Calculated properties

Calculations on the reaction Mo(NtBu)2(NMe2)2 → Mo(NtBu)(NMe2)2* + NtBu* (Mo(NtBu)2(NMe2)2 = bis(tert-butylimido)bis(dimethylamido)molybdenum) at a full inhibitor layer of pyridine (bound by pyridine → C5H4N* + ½ H2; 4.7 per nm²), less one molecule per cell, on bare W(110) (1.48 nm² cell, gas at 10 Pa) with transition-state theory on rev-vdW-DF2//r2SCAN+rVV10 (remark: not checked against measurements; from a constrained structure, not a true saddle; the final products' energy is unknown; the inhibitors move aside, over an unknown barrier; with estimated vibrations) yield a log10 of the net rate per site in s⁻¹, ignoring competing reactions (150 °C) of -56.9, a log10 of the net rate per site in s⁻¹, ignoring competing reactions (250 °C) of -47.3 and a log10 of the net rate per site in s⁻¹, ignoring competing reactions (350 °C) of -40.8.

With HSE06 on r2SCAN geometries, we obtain for a Zn atom (bonded to 5 O; 2.63 Å from the defect) at interstitial H (charge -1; as a hydroxyl; nearest metals Ga at 2.4 Å, Ga at 2.6 Å, Zn at 2.6 Å, In at 2.7 Å and In at 2.8 Å) in amorphous In-Ga-Zn-O (In:Ga:Zn = 5:1:3) (remark: such values missed their lab check; a learned potential made the glass; it may ionize in a larger cell; metals trap two of the electrons, and in HSE06 such forms are almost never as stable as charge +1; includes a lasting rearrangement of the glass) a quadrupole coupling C_Q of ⁶⁷Zn of -12.0 MHz.

With ωB97M-V//PBE0-D3(BJ), we obtain for the gas-phase reaction HfCl3 → HfCl2 + Cl (remark: not checked against measurements; spin-contaminated) a bond dissociation enthalpy at 298 K of 490.7 kJ/mol, a Gibbs energy of reaction at 298 K and 1 bar of 454 kJ/mol, a Gibbs energy of reaction at 500 K and 1 bar of 428 kJ/mol and a Gibbs energy of reaction at 700 K and 1 bar of 402 kJ/mol.

Calculations on gaseous Co(MeCp) (name: (methylcyclopentadienyl)cobalt) with ωB97M-V//ωB97X-D3(BJ) yield a vertical ionization energy of 6.56 eV and an adiabatic ionization energy of 6.55 eV.

With HSE06 on r2SCAN+rVV10 geometries, we obtain for polar orthorhombic (Pca21) Hf0.5Zr0.5O2 with Ga on 3.12% of the cation sites and Ta on 3.12% of the cation sites (stress-free, one quasi-random Hf15Zr15GaTaO64 cell, uniform polarization reversal with oxygen crossing the cation planes, through Pbcm) (remark: not checked against measurements) a switching barrier of 178.1 meV per formula unit.

With PBEsol ΔSCF on r2SCAN+rVV10 geometries, we obtain for a Cl atom (bonded to Al; one of 2 alike) of intact adsorbed AlCl3 on Ru(0001), with a quarter layer of O in hcp hollows (2×2) (coverage 0.99 per nm²) (remark: its lab check passed, but had no case like this) a core-level Cl 2p3/2 binding energy (from the Fermi level, calibrated to one measured line) of 198.66 eV.

With ωB97M-V without VV10//ωB97X-D3(BJ), we obtain for gaseous AlHCl2 (name: dichlorohydridoaluminium) a dipole moment of 1.08 D.

With r²SCAN, we obtain for an O atom (bonded to 2 In and 1 Ga at 1.88 to 2.16 Å) in amorphous In-Ga-Zn oxide (In:Ga:Zn = 3:1:1) (defect-free, quenched sample 4) (remark: such values missed their lab check; a learned potential made the glass) a quadrupole coupling C_Q of ¹⁷O of -3.85 MHz and a field-gradient asymmetry η of 0.82.

Calculations on polar Pca2₁ HfO2 with cation-site fractions of 12.5% Sc and 12.5% Nb (unstressed, disorder represented by a single Hf24Sc4Nb4O64 quasirandom cell) with r2SCAN+rVV10 yield an effective coordination number of O of 3.4 and a mean bond length of O of 2.115 Å.

With optB88-vdW//rev-vdW-DF2, we obtain for the reaction Al(C2H5)2(acac)* → Al(C2H5)(acac)* + C2H5* on Al/Sc-terminated Al3Sc(111) (acac: acetylacetonate) (remark: this method puts whole depositions too far uphill) a reaction energy (each species adsorbed separately) of -0.19 eV.

With ωB97M-V//ωB97X-D3(BJ), we obtain for the vapor-phase conversion of SiCl(CH3)3 and SiH3N(CH3)2 into Si(CH3)3(N(CH3)2) and SiH3Cl via exchange of ligands (remark: not checked against measurements) an activation enthalpy at 298 K (from separated reactants, singlet path) of 108.2 kJ/mol.

With HSE, we obtain for a Ti–H defect pair (Ti_{Hf}–H_{i}) in monoclinic HfO2 (charge 0, spin 1/2, about C1 symmetry, nucleus: Ti with 7 O at 2.08 to 2.20 Å and 1 H at 2.20 Å, part of the defect and with the most spin) (remark: transition-metal guests' couplings missed their lab check; the orbital term is left out, and may be large) an axial ⁴⁷Ti hyperfine coupling b (A∥ = a + 2b) of 17.7 MHz.

With HSE, we obtain for W on Se's site beside a vacancy of Se across the layer in free-standing monolayer 2H-WSe2 (remark: such values missed their lab check) a transition level above valence band (+2/+1) of -0.48 eV, a transition level below conduction band (+2/+1) of 2.55 eV, a transition level relative to the vacuum level (+2/+1) of -5.95 eV, a transition level above valence band (+1/0) of 0.39 eV, a transition level below conduction band (+1/0) of 1.69 eV and a transition level relative to the vacuum level (+1/0) of -5.09 eV.

Calculations on gaseous InH3(NHMe2) (name: (dimethylamine)trihydridoindium) with B2GP-PLYP-D3(BJ)//ωB97X-D3(BJ) (remark: not checked against measurements; the ion is at best metastable; a dipole-bound anion wouldn't show in this basis) yield an adiabatic electron affinity (the anion is in loosely held pieces) of -0.19 eV.

Calculations on the dissociation of adsorbed MoOCl2 into adsorbed MoOCl and Cl on Mo(321) with RPBE//rev-vdW-DF2 (remark: this method puts whole depositions too far uphill) yield a reaction energy (each species adsorbed separately) of -0.91 eV.

Calculations on the initial uptake of HfCl4 after the inhibitor butylphosphonic acid (100 Pa; a full layer wherever it stays) on Si(100)-(2×1) surface with two H per dimer (one on each atom) versus an amorphous SiO2 surface with 4.1 OH sites per nm² (precursor pressure of 10 Pa) with transition-state theory on optB88-vdW//r2SCAN+rVV10 (no better than guessing on published processes) (remark: r2SCAN+rVV10 missed its lab check on sticking probabilities; first steps on ideal surfaces, not a film's selectivity; one patch of a glass that a learned potential made; the slab has a lower form; this approach missed its lab check on selectivity; uptake on SiO2 may be too high) yield a log10 of the uptake rate on H-terminated Si over that on SiO2 (150 °C) of -24.0, a log10 of the uptake rate on H-terminated Si over that on SiO2 (250 °C) of -19.8 and a log10 of the uptake rate on H-terminated Si over that on SiO2 (350 °C) of -17.0.

With r2SCAN+rVV10, we obtain for bilayer α-In2Se3 with AbBcA BaCcB stacking (tetrahedral sides facing away from each other) (stacking read from the bottom up, capitals denote anions, electrostatically doped in a symmetric double-gate geometry, carrier temperature 300 K, ions clamped) (remark: not checked against measurements) a share of the carriers on layer 1 from the bottom with 0.3×10¹³ electrons per cm² of 0.49, a share of the carriers on layer 2 from the bottom with 0.3×10¹³ electrons per cm² of 0.51, a share of the carriers on layer 1 from the bottom with 1×10¹³ electrons per cm² of 0.49, a share of the carriers on layer 2 from the bottom with 1×10¹³ electrons per cm² of 0.51, a share of the carriers on layer 1 from the bottom with 3×10¹³ electrons per cm² of 0.49 and a share of the carriers on layer 2 from the bottom with 3×10¹³ electrons per cm² of 0.51.

Calculations on the aqueous-phase reaction between H2O and SiH(OH)2(OSiH3) forming SiH3(OH) and SiH(OH)3 (undissociated species, c = 1 mol/L, pure H2O as implicit solvent only) with ωB97M-V/SMD//B3LYP-D4 (remark: checked against only a few measurements) yield a Gibbs energy of reaction at 25 °C of 4.3 kJ/mol and an electronic energy of reaction of 18.8 kJ/mol.

Calculations on interstitial C diffusion in RhAl [Pm-3m] (p(CH4) = p(H2) = 1 bar, assuming a dilute solution and no compound formation) with RPBE + harmonic transition-state theory on rescaled r2SCAN geometries and vibrations (remark: not checked against measurements) yield a log10 of the permeability in atoms/(m s) (100 °C) of -46.1, a log10 of the permeability in atoms/(m s) (400 °C) of -13.2 and a log10 of the permeability in atoms/(m s) (800 °C) of 2.4.

With PBE0-D3(BJ) on r2SCAN+rVV10 geometries, we obtain for one N2 molecule in amorphous Si4O5N2 (at one cell's lowest site, centred 2.75 Å from the nearest atom of the undisturbed glass, closest contact N to O 2.72 Å) (remark: not checked against measurements; a learned potential made the glass) a solution energy (from the free gas, negative if bound) of -0.06 eV.

With LAK on r2SCAN geometries, we obtain for an In atom (neighbours O at 2.11, 2.12 and 2.19 Å; H at 1.98 Å; nearest metal Zn at 2.99 Å; 1.94 Å from the defect) with the most spin in its sphere at an O vacancy holding one H (charge 0; as H on metal; the missing O was bonded to 2 In and 1 Zn; nearest metals In at 1.9 Å, In at 2.2 Å, Zn at 2.4 Å, Ga at 3.4 Å and Ga at 3.6 Å) in InGaZnO4 in the amorphous state (remark: a learned potential made the glass; it may ionize in a larger cell; this form is never the stable one in HSE06) a net s spin on the atom (in its PAW sphere) of 0.166 electrons, a net p spin on the atom (in its PAW sphere) of 0.062 electrons and a net d spin on the atom (in its PAW sphere) of -0.003 electrons.

Calculations on the gas-phase dissociative ionization e⁻ + Ge(allyl)Cl3 → GeCl3 + allyl⁺ + 2 e⁻ with ωB97M-V//ωB97X-D3(BJ) (remark: not checked against measurements) yield a thermochemical threshold energy at 0 K of 10.67 eV.

Calculations on ferroelectric orthorhombic (Pca2_1) ZrO2(001) sandwiched between RhAl(110) electrodes under short-circuit conditions (8-cation-layer monodomain film, abrupt interfaces, CsCl-type RhAl electrodes strained to match, cubic fluorite as the polarization reference) with PBEsol on r2SCAN+rVV10 geometries (remark: the same calculation in r2SCAN+rVV10 missed its lab check; includes any change in the interface's bonding) yield a change in the electron barrier on polarization switching (pointing away from the electrode minus toward it) of -0.20 eV.

Calculations on LuNiSi2 [Cmcm] (crystal structure from r2SCAN, cell edges a, c, b in order of increasing length) with LAK yield a product ρλ of resistivity and mean free path (constant mean free path, along a) of 13.0 ×10⁻¹⁶ Ω m², a product ρλ of resistivity and mean free path (constant mean free path, along b) of 19.7 ×10⁻¹⁶ Ω m², a product ρλ of resistivity and mean free path (constant mean free path, along c) of 12.0 ×10⁻¹⁶ Ω m² and a product ρλ of resistivity and mean free path (constant mean free path, from the conductivity's mean over directions) of 14.2 ×10⁻¹⁶ Ω m².

Calculations on gaseous ZnEt(iPr) (name: ethyl(isopropyl)zinc) with r2SCAN-D4//ωB97X-D3(BJ) (remark: this method's mean absolute error is over its lab check's limit) yield a vertical ionization energy of 7.99 eV.

With RPBE-D3//r2SCAN+rVV10, we obtain for Hf(OMe)4 adsorbed on amorphous SiO2 with 4.1 F per nm² (coverage 0.69 per nm², reacted: split into HfC3H9O3 (on O) and CH3O (on Si), 1 Hf-O bond opened) (remark: not checked against measurements; one small patch, and a learned potential made the glass; counts from the monomer, though the vapour can be largely dimers; the surface is metastable, as it has a lower form; other products may be lower) a reactive adsorption energy from the gas (negative if exothermic) of -1.30 eV.

Calculations on gaseous SnBr (name: tin monobromide) with ωB97M-V//ωB97X-D3(BJ) yield a Sn 5p share of the orbital emptied by vertical ionization of 87 %, a Br 4p share of the orbital emptied by vertical ionization of 9 % and a root-mean-square radius of the orbital emptied by vertical ionization of 1.9 Å.

With r²SCAN, we obtain for an O atom (bonded to 3 In and 1 Zn; 3.08 Å from the defect) at interstitial H (charge -1; as H on metal; nearest metals In at 1.9 Å, In at 2.0 Å, Zn at 3.1 Å, Zn at 3.3 Å and Zn at 3.5 Å) in amorphous In-Ga-Zn-O (In:Ga:Zn = 2:1:2) (remark: not checked against measurements; a learned potential made the glass; usually not the lowest form at this charge; includes a lasting rearrangement of the glass; without the cell's charged background, about 0.2 eV higher per unit of positive charge; with the core hole its sign may differ) an initial-state O 1s binding-energy shift (relative to its element's mean in the defect-free film) of -0.04 eV and an initial-state O 1s binding-energy shift (relative to the same atom without the defect) of -0.07 eV.

Calculations on the gas-phase oxygen transfer Rh(acac)(CO) + N2O → RhO(acac)(CO) + N2 (acac: acetylacetonate) with transition-state theory with Eckart tunneling on r2SCAN-D4//ωB97X-D3(BJ) (remark: the same calculation in ωB97M-V missed its lab check on rates; spin-contaminated; needs a change of spin, so may be far slower) yield a log10 of the rate constant in cm³ molecule⁻¹ s⁻¹ (100 °C, singlet path, high-pressure limit) of -15.7, a log10 of the rate constant in cm³ molecule⁻¹ s⁻¹ (200 °C, singlet path, high-pressure limit) of -15.2, a log10 of the rate constant in cm³ molecule⁻¹ s⁻¹ (300 °C, singlet path, high-pressure limit) of -14.9 and a log10 of the rate constant in cm³ molecule⁻¹ s⁻¹ (400 °C, singlet path, high-pressure limit) of -14.6.

With optB86b-vdW, we obtain for a 5-layer stack of MoS2 in AbA CaC AbA BaB AcA stacking (sites lettered from the bottom, anions in capitals) (remark: not checked against measurements) a valence band maximum relative to the vacuum above of -5.575 eV and a conduction band minimum relative to the vacuum above of -4.599 eV.

With rev-vdW-DF2//r2SCAN+rVV10, we obtain for the reaction Al(CH3)3(g) + H* → Al(CH3)2* + CH4(g) (exchange with a surface group; the two bonds swap partners) at a surface Si atom at a step's edge on H-covered 4H-SiC(000-1) surface with steps one bilayer high (2.62 nm² supercell) (remark: not checked against measurements) an activation barrier (from the adsorbed state) of 1.75 eV, a transition-state energy (relative to the separated reactants) of 1.08 eV, a reverse barrier (from the adsorbed products) of 1.39 eV and an overall barrier (largest rise from any state to a later one, desorption included) of 1.75 eV.

With LC-ωPBE-D3(BJ)/SMD//B3LYP-D4, we obtain for the aqueous cleavage of the Si-O bond of SiF3-OSO2OH (a cluster model of SiO2 in sulfuric acid) by acid hydrolysis with H3O⁺ (explicit solvation by 3 further H2O, 1 mol dm⁻³ etchant, by an associative mechanism) (remark: this method missed its lab check; the change with temperature is unreliable; a lower path may exist; probably too high, as the hydronium must stay beside the bond) a log10 of the Eyring rate per bond in s⁻¹ (80 °C, 1 mol/L of etchant) of 8.5 and a log10 of the Eyring rate per bond in s⁻¹ (160 °C, 1 mol/L of etchant) of 7.2.